Calculated properties

formula  space group  method  effective mass of electrons [m0]
ZnRa2TeO6  Fm-3m  HISS  0.26